Calculated properties

PBE gives TiSiC$_2$ (P3m1, trigonal) an average volume per atom of 11.8 Å3/atom.